DFT results

r2SCAN+rVV10 run on IrCoPtAl (space group P4mm), Ge substituting for Al, 12.5% Ge finished: density of states within about 0.4 eV of the Fermi level = 0.500 states/eV per atom, spin polarisation near the Fermi level = -38.73 %, net spin moment of the cell = 20.83 μB, largest spin moment on one atom = 2.208 μB
r2SCAN+SOC run on Ag5Al (space group Pmmn) finished: density of states within about 0.4 eV of the Fermi level = 0.278 states/eV per atom
PBE0 run on NbVI6 (space group P-31m) finished: largest spin moment on one atom = 2.549 μB
MACE-MPA-0 (machine-learned potential) run on TiAuAl (space group I4mm), (100) slab, 8.8 Å slab finished: surface energy = 1.54 J/m2
r2SCAN+SOC run on Nb4ZnSi (space group P4/mcc) finished: density of states within about 0.4 eV of the Fermi level = 0.669 states/eV per atom
r2SCAN run on In2AlAs2Sb (space group Cm), Se_As center (site 2 of 4), 12.5% Se doping finished: lattice constant a = 22.48 Å, lattice constant b = 4.364 Å, lattice constant c = 7.554 Å, mean distance from the doped site to its 4 nearest neighbours = 2.734 Å, change in volume per atom = 1.598 %
LAK run on NbVW2 (space group F-43m) finished: density of states within about 0.4 eV of the Fermi level = 0.867 states/eV per atom
LAK run on ordered PbS0.5Se0.5 (space group P4/nmm), neutral Se_Pb center (next to 5 S and 1 Se), pure-element reservoirs, 32-atom supercell finished: defect formation energy = 3.27 eV